First-principles data

compound; space group; system; theory; energy relative to the unstrained cell [meV/atom]; mean in-plane stress, positive in tension [GPa]
Ga₂Al₂GeO₈; #8; (001) biaxial strain, ε∥ = +1.6%, ε⊥ = 0; GGA-PBE; 6.229; 6.038